Calculated properties

Pt_5 cluster on Ru(0001) with a 1/4 ML (2×2) O overlayer in hcp hollow sites, most stable structure that is 3D or stands on the surface by r²SCAN+rVV10 (remark: the slab's magnetism may be an artefact) → shortest Pt-Pt distance within the cluster 2.56 Å, shortest distance to a surface Ru atom 2.54 Å, net Bader charge on the cluster -0.72 e, net Hirshfeld spin moment on the cluster 0.0 μB, adhesion energy against the free cluster frozen in this shape (positive if bound) 11.93 eV
isolated neutral Sc–Cs atom pair, lowest electronic state found, classical scattering, repulsive part of the potential, Cs projectile on a stationary Sc target, lab-frame energy by scalar-relativistic r²SCAN (remark: not checked against measurements) → nuclear stopping cross section (at 396 eV) 757 eV Å², nuclear stopping cross section (at 1187 eV) 1340 eV Å², nuclear stopping cross section (at 3956 eV) 2230 eV Å², nuclear stopping cross section (at 11869 eV) 3370 eV Å²
hydroxylated α-cristobalite SiO2(101) with 4.9 single silanols per nm², reaction O-Mo(NMe2)3* + H2O → O-Mo(NMe2)2(OH)* + HNMe2 (co-reactant's ligand exchange; following O-H* + Mo(NMe2)4 → O-Mo(NMe2)3* + HNMe2; the grafted Mo is bonded to one O of the surface), surface cell area 1.63 nm² by r²SCAN+rVV10 → zero-point correction to the activation barrier (from the adsorbed state) -0.04 eV, zero-point correction to the transition-state energy (relative to the separated reactants) 0.09 eV, zero-point correction to the adsorption energy before reaction 0.12 eV, zero-point correction to the reaction energy (from the separated reactants to the separated products) 0.10 eV
Si(100)-2×1 surface saturated with H–Si–Si–OH dimers, all oriented the same way within a row, N atom (in C6H19N3Sn; bonded to 2 C and Sn; one of 2 alike) of reacted Sn(NMe2)4 (split into C6H19N3Sn (with H from the slab, on Si) and C2H6N (on Si)), surface coverage 0.85 nm⁻² by PBEsol ΔSCF on r²SCAN+rVV10 geometries (remark: its lab check passed, but had no case like this; other products may be lower) → core-level N 1s binding energy (from the vacuum level of the adsorbate-free surface, calibrated to one measured line) 402.85 eV
a-In–Ga–Zn–O with cation ratio In:Ga:Zn = 1:1:2, Zn atom (bonded to 4 O; 3.94 Å from the defect) at interstitial H (charge +1; as a hydroxyl; nearest metals Zn at 2.3 Å, Zn at 2.5 Å, Ga at 2.5 Å, In at 2.9 Å and Ga at 3.0 Å) by LAK on r²SCAN geometries (remark: such values missed their lab check; a learned potential made the glass) → quadrupole coupling C_Q of ⁶⁷Zn -8.2 MHz
a-In–Ga–Zn–O with cation ratio In:Ga:Zn = 3:1:2, O atom (bonded to 3 In and 1 Zn at 2.04 to 2.19 Å), pristine, quenched model 7 by r²SCAN (remark: such values missed their lab check; a learned potential made the glass) → quadrupole coupling C_Q of ¹⁷O -1.59 MHz, field-gradient asymmetry η 0.71
SiH3/NiAl(110) adsorption system with a bare substrate, 1.08 intact molecules per nm² by rev-vdW-DF2 → shortest bond from adsorbate Si to surface Ni 2.29 Å
diffusion of the interstitial C in bulk CsCl-type RuAl by r²SCAN (remark: not checked against measurements) → migration barrier 1.72 eV
InGaZnO4 (P2/m), P on O's site, with its cations ordered, on the O site with 3 In + 1 Zn neighbours at a mean 2.12 Å, net spin 1 μB at charge +4 and 0 μB at charge +3 by HSE06 (remark: it has rearranged away from the named sites; one charge is never the lowest (negative U); an unsure charge correction) → transition level above valence band (+4/+3) 1.86 eV, transition level below conduction band (+4/+3) 1.16 eV
diamond-cubic Ge (Fd-3m), W on Ge's site, neutral, 2 unpaired electrons, 1e20 defects/cm³ by HSE06 (partly with r²SCAN force constants) + T-matrix and Boltzmann transport (remark: the same calculation in r2SCAN missed its lab check; leaves out scattering by the defect's spin or reorientation; from a small supercell, whose images affect the defect strongly) → reduction of the lattice thermal conductivity at 300 K 42 %, added thermal resistivity at 300 K 11 m K/kW
HfO2 in the orthorhombic Pbcn structure, +1% biaxial strain relative to the polar phase's (001) plane, lowest-energy orientation for this phase by r²SCAN+rVV10 (remark: not checked against measurements) → shortest edge of the pseudocubic cell 5.069 Å, middle edge of the pseudocubic cell 5.283 Å, longest edge of the pseudocubic cell 5.569 Å
gaseous GeH3(OH)⁻, doublet, anion of: hydroxygermane by ωB97X-D3(BJ) (remark: the ion is at best metastable) → zero-point energy 0.876 eV, lowest harmonic wavenumber 197 cm-1, highest harmonic wavenumber 3842 cm-1
planar-constrained hexagonal h-AlN with 16.7% of the cations replaced by Ga, fully relaxed, single Al40Ga8N48 SQS by r²SCAN+rVV10 → effective coordination number of Al 4.6, mean bond length of Al 1.944 Å, effective coordination number of Ga 4.5, mean bond length of Ga 1.983 Å, effective coordination number of N 4.6, mean bond length of N 1.950 Å
Ru_6 cluster on the clean TiN(100) surface, unreacted with the surface by RPBE (remark: the same calculation in r2SCAN+rVV10 missed its lab check) → energy of the heaped or upright form less the flat-lying form -0.46 eV
bare W(110), bis(ethylcyclopentadienyl)ruthenium adsorbed on a full inhibitor layer of trimethoxy(propyl)silane (bound by Si(nPr)(OMe)3 → SiC5H13O2* + CH2O* + ½ H2; 2.0 per nm²), less one molecule per cell,, 1.48 nm² cell by r²SCAN+rVV10 (remark: the reference layer relaxed to a lower form) → shortest distance from the molecule's C to the surface's W 2.20 Å, shortest distance from the molecule's Ru to the surface's W 2.44 Å, height of the precursor's Ru above the undisturbed layer's top heavy atom -3.3 Å, net Bader charge of the adsorbed molecule -1.52 e
SiOH on Si-terminated Mo5Si3(110) by r²SCAN+rVV10//rev-vdW-DF2 (remark: the same calculation in rev-vdW-DF2 missed its lab check) → formation energy (against H2O(g), SiH4(g) and H2(g)) -1.40 eV
corundum (aluminum(III) oxide), substitutional Be on the Al site (BeAl) by HSE06 (remark: the host's gap may be too narrow; not checked against measurements) → transition level above valence band (0/-1) 1.20 eV, transition level below conduction band (0/-1) 6.91 eV
amorphous SiOCN with 11% H (modelled as Si40O40N18C10H14), reaction Si-N + HCl → Si-Cl + H-N of one molecule with one Si-N bond, at one 1.75 Å bond picked for a low product, with the attacked Si bonded to 2 O and 2 N, and the leaving N to 3 Si at angles of 125° and 126° to the bond by r²SCAN on r²SCAN+rVV10 geometries (remark: the same calculation in r2SCAN+rVV10 missed its lab check on reaction energies; the glass is a bond-switching model) → reaction energy (from the free gas and the empty glass, negative if favourable) -0.85 eV
a-SiC:H (42 at.% H, Si40C44H60), one NH3 molecule, transition-state geometry, bottleneck of one simulation cell, centered 1.47 Å from the nearest atom of the unperturbed host, shortest guest–host contact 1.69 Å (H···H) by r²SCAN+rVV10 (remark: the glass is a bond-switching model; a lower path may be missing) → Bader charge of the molecule 0.00 e, longest bond length in the molecule 1.022 Å, largest displacement of an atom of the glass 1.28 Å, strain energy of the glass 0.46 eV
the reaction SiICH2CHCH2* → CH2CHCH2* + SiI* on Co/Si-terminated CoSi(100) by harmonic transition-state theory on rev-vdW-DF2 (remark: this method missed its lab check on barriers) → log10 of the forward rate constant in s⁻¹ (200 °C) 2.8, log10 of the forward rate constant in s⁻¹ (300 °C) 4.6, log10 of the forward rate constant in s⁻¹ (400 °C) 5.8, log10 of the backward rate constant in s⁻¹ (300 °C, per site at unit coverages) 6.0
indium gallium oxide (amorphous, 3 In per 1 Ga), In atom (bonded to 6 O; 3.63 Å from the defect) at an O vacancy holding one H (charge +1; as H on metal; the missing O was bonded to 2 In and 2 Ga; nearest metals Ga at 2.0 Å, In at 2.1 Å, Ga at 2.3 Å, In at 2.7 Å and Ga at 3.3 Å) by r²SCAN (remark: not checked against measurements; a learned potential made the glass; without the cell's charged background, about 0.2 eV higher per unit of positive charge; with the core hole its sign may differ) → initial-state In 1s binding-energy shift (relative to its element's mean in the defect-free film) -0.34 eV, initial-state In 1s binding-energy shift (relative to the same atom without the defect) 0.00 eV
CHCO* dissociation into CH* and CO* on Co(0001) by r²SCAN+rVV10//rev-vdW-DF2 (remark: not checked against measurements) → reaction energy (each species adsorbed separately) -0.01 eV
otherwise H-terminated 4H-SiC(000-1) with bilayer steps, reaction SiCl4(g) → SiCl3* + Cl* (dissociative adsorption) at two neighbouring atoms of a step's edge (bare Si and bare Si), surface cell area 2.62 nm² by r²SCAN+rVV10 (remark: this method missed its lab check on barriers; a spin crossing wasn't calculated; its electronic state is in doubt) → activation barrier (from the adsorbed state) 0.49 eV, reverse barrier 3.13 eV, overall barrier (largest rise from any state to a later one) 0.49 eV
isolated neutral K–Sb atom pair, most stable electronic state found, E = 0 for the dissociated atoms by scalar-relativistic r²SCAN (remark: not checked against measurements) → interaction energy (0.6 Å apart) 1006.6 eV, interaction energy (0.7 Å apart) 596.2 eV, interaction energy (0.8 Å apart) 373.1 eV, interaction energy (0.9 Å apart) 246.2 eV, interaction energy (1 Å apart) 167.7 eV, interaction energy (1.1 Å apart) 115.6 eV